Calculated properties

When adsorbed HBr on Mo(110) with preadsorbed I at 6.2 atoms/nm² (surface cell area 1.12 nm²) is calculated with RPBE//rev-vdW-DF2 (remark: the same calculation in rev-vdW-DF2 missed its lab check on clean surfaces), the adsorption energy (negative if bound) is 0.53 eV and the change in adsorption energy from the clean surface (positive if weaker) is 0.49 eV.
We ran vdW-DF2 on SiBr4 on (1×1)-H/Ru(0001), H at fcc sites (not dissociated, surface concentration 0.99E14 cm-2) (remark: not checked against measurements) and found that its adsorption energy (negative if bound) is -0.44 eV.
We ran r²SCAN+rVV10 on OH adsorbate on a bare α-Al2O3(0001) slab (not dissociated, surface concentration 0.73E14 cm-2) (remark: not checked against measurements) and found that its adsorption energy (negative if bound) is -2.11 eV.
We ran r²SCAN+rVV10 on GeEt4 adsorbed on bare Cu(111) (not dissociated, surface concentration 0.67E14 cm-2) (remark: this method missed its lab check) and found that its adsorption energy (negative if bound) is -0.85 eV.
We ran vdW-DF2 on AlMe3 adsorbed on the bare rhenium (0001) surface (not dissociated, surface concentration 0.95E14 cm-2) (remark: the same calculation in r2SCAN+rVV10 missed its lab check; counts from the monomer, though the vapour can be largely dimers) and found that its adsorption energy (negative if bound) is -0.74 eV.
When adsorbed CH4 on Ir(111) with preadsorbed I at 5.8 atoms/nm² (surface cell area 1.03 nm²) is calculated with RPBE//rev-vdW-DF2 (remark: the same calculation in rev-vdW-DF2 missed its lab check on clean surfaces), the adsorption energy (negative if bound) is 0.13 eV and the change in adsorption energy from the clean surface (positive if weaker) is 0.03 eV.
When SnCl4 adsorbed on the amorphous SiO2 surface carrying 4.1 OH per square nanometre (not dissociated, surface concentration 0.69E14 cm-2) is calculated with rev-vdW-DF2//r²SCAN+rVV10 (remark: the same calculation in r2SCAN+rVV10 missed its lab check; one small patch, and a learned potential made the glass; the surface is metastable, as it has a lower form), the adsorption energy (negative if bound) is -0.60 eV.
We ran rev-vdW-DF2//r²SCAN+rVV10 on MeOH adsorbed on bare Si0.5Ge0.5(100), with buckled dimers (p(2×2)) (coverage 0.82 per nm², intact) (remark: the same calculation in r2SCAN+rVV10 missed its lab check; one random arrangement of the alloy) and found that its adsorption energy (negative if bound) is -0.96 eV.